1. WTeSe, sheet: r2SCAN+rVV10 ionisation energy 5.04 eV
2. rhombohedral Ga4Al3As7 (space group R3m, no. 160): PBEsol lattice parameter a 4.012 Å, c lattice constant 68.72 Å, crystallographic density Dx 4.599 g/cm3, mean nearest-neighbour (NN) spacing 2.454 Å